Computed values

orthorhombic Mg₃Zn₉Ga₂ in Immm, No. 71 | DFT-r2SCAN | wavelength (dip in reflectance) 670 nm | reflectance (dip in reflectance) 77 %
VCo4Ni2 in P1 | DFT-r2SCAN | net moment 0.84 μB/atom
orthorhombic AgZrF₅ in Immm, No. 71 | DFT-HSE06 | calculated least direct gap 5.32 eV | calculated band gap with spin-orbit coupling 4.90 eV
Ni3C in Pnma | DFT-r2SCAN | absorption of a small sphere in water (400 to 700 nm) 18 μm²/μm³ | absorption of a small sphere in water (700 to 1350 nm) 4.4 μm²/μm³
tetragonal SrIr₂Ga₂ in P4/nmm, No. 129 | DFT-r2SCAN | plasma frequency 3.74 eV | rms Fermi velocity 5.53 ×10⁵ m/s | resistivity times mean free path 20.3 ×10⁻¹⁶ Ω m² | lowest plasma frequency 2.41 eV | highest plasma frequency 4.25 eV | resistivity times mean free path along best axis 15.9 ×10⁻¹⁶ Ω m²
monoclinic MgP₂O₆ in C2/c, No. 15 | r2SCAN shifted to the HSE06 gap | refractive index at 589 nm (at 6° from c) 1.59 | refractive index at 589 nm (nearly perpendicular to the bc plane) 1.61 | refractive index at 589 nm (along b) 1.61; vs expt.: MgP2O6 (amorphous): refractive index = 1.4974 (at 546.1 nm)
MnAu6In in P4/mmm | DFT-r2SCAN | sizes of spin moments (with spin-orbit coupling, Mn) 4.38 μB
Er3CoGaS7 in P63 | DFT-HSE06 (remark: 4f levels left out) | calculated band gap 1.81 eV
hexagonal KAu₄In₆ in P6̄m2, No. 187 | DFT-r2SCAN | energy of formation -0.34 eV/atom
monoclinic Na₂TbPuTe₄ in P2/m, No. 10 | r2SCAN+rVV10 | net moment without 4f moments 0.00 μB per formula unit
tetragonal HfTi₂Ga in P4/mmm, No. 123 | DFT-r2SCAN | states at Fermi level with spin-orbit coupling 0.76 per eV per atom
trigonal CsTlNiBr₆ in P312, No. 149 | r2SCAN+U+rVV10 | nearest neighbours (Ni–Br) 2.57 Å | nearest neighbours (Tl–Br) 2.76 Å | nearest neighbours (Cs–Br) 3.56 Å
Sr8MgAu2 in C2/m | DFT-r2SCAN | mean Bader basin volume (Sr) 31.1 Å³ | mean Bader basin volume (Mg) 80.4 Å³ | mean Bader basin volume (Au) 62.8 Å³
Hf4C2Bi in R-3m | DFT-r2SCAN | permittivity at 633 nm (ε1) -4.8 | permittivity at 633 nm (ε2) 13
PbAc2Br2 in R-3m | r2SCAN+SOC | valence spin splitting 0.00 meV | valence spin splitting coefficient α 0.00 eV Å | conduction spin splitting 0.00 meV | conduction spin splitting coefficient α 0.00 eV Å
trigonal HfTaSnC in P3̄m1, No. 164 | DFT-r2SCAN (remark: metallic, and in good metals electrons carry most of the heat) | bulk over shear modulus 1.74 | longitudinal sound speed 4.82 km/s | transverse sound speed 2.75 km/s | mean sound speed 3.05 km/s | Debye temperature 358 K | minimum lattice thermal conductivity 0.89 W/(m K)
orthorhombic Ca₄Te₃Se in Cmmm, No. 65 | r2SCAN+rVV10 | hole mass (along c) 0.41 m_e | hole mass (along b) 0.71 m_e | hole mass (along a) 0.75 m_e
Sc2Pt4GaAl in P-3m1 | DFT-r2SCAN | colour CIELAB (L*) 73 | colour CIELAB (a*) 5 | colour CIELAB (b*) 1 | colour CIELAB (C*) 5
tetragonal BaCaSnBr₆ in P4₂nm, No. 102, tin-119 Mössbauer spectra | r2SCAN+rVV10 | isomer shift against CaSnO3 or SnO2 (Sn) 4.25 mm/s | quadrupole splitting (Sn) 0.11 mm/s | field gradient Vzz (Sn) -1.39 ×10²¹ V/m² | field gradient's asymmetry (Sn) 0.04
orthorhombic Li₂CaTa₂O₇ in Pnma, No. 62 | DFT-r2SCAN | mean Bader charge (Li) 0.90 e | mean Bader charge (Ca) 1.61 e | mean Bader charge (Ta) 3.02 e | mean Bader charge (O) -1.35 e
orthorhombic LaYPt₁₀ in Pmmm, No. 47 | DFT-r2SCAN | interband ε2 (3 eV) 14 | interband ε2 (5 eV) 7.1
monoclinic Ag₁₁In₉ in P2/m, No. 10 | DFT-r2SCAN | states at the Fermi level 0.26 per eV per atom
Li3PaV2S6 in C2/m | DFT-r2SCAN | electron density of states mass 34 m_e | effective density of conduction states at 300 K 5e+21 per cm³ | distance to the next conduction band of its spin 0.08 eV | hole mass 12 m_e | hole density of states mass 19 m_e | effective density of valence states at 300 K 2e+21 per cm³
C8H7BrO3 in P21/c | r2SCAN+rVV10 | energy above hull 240 meV/atom | cohesive energy 4.96 eV/atom | density 1.97 g/cm³
rhombohedral SrY₂Ag₂Al₇ in R3̄m, No. 166 | DFT-r2SCAN | shear modulus 57.8 GPa | Young's modulus 140 GPa | Poisson ratio 0.21 | density 4.61 g/cm³ | hydrostatic bulk modulus 81.8 GPa | universal anisotropy index 0.02
monoclinic Ag₂CuF₆ in P2₁/c, No. 14 | DFT-r2SCAN | site moments (Ag) 0.39 μB | site moments (Cu) 1.13 μB
LaYNb in P4/nmm | DFT-r2SCAN | energy of formation 0.12 eV/atom
trigonal Tl₆MnI₈ in P3̄1m, No. 162 | r2SCAN+U+rVV10 | electrons per atom (filled shells, Tl 6s) 1.9 | band centre from the valence band top (filled shells, Tl 6s) -4.06 eV | electrons per atom (filled shells, Tl 6p) 1.0 | electrons per atom (filled shells, Mn 3d) 5.3 | band centre from the valence band top (filled shells, Mn 3d) -3.89 eV | electrons per atom (filled shells, I 5p) 5.3
monoclinic Mg₄Cu₂Zn₃ in C2/m, No. 12 | DFT-r2SCAN | interband ε2 (3 eV) 9.3 | interband ε2 (5 eV) 2.4
triclinic C₁₅H₉NO₆ in P1̄, No. 2 | r2SCAN+rVV10 | distance to the next valence band 0.00 eV
triclinic CsSbO(OH)₄ in P1̄, No. 2 | DFT-r2SCAN | hole mass (at 11° from the normal to the ab plane) 15 m_e | hole mass (at 18° from [110]) 25 m_e | hole mass (at 18° from a) 42 m_e
Li6PaO6 in R-3m | DFT-r2SCAN | reflectance (450 nm) 8 % | reflectance (550 nm) 4 % | reflectance (633 nm) 7 % | reflectance (650 nm) 7 %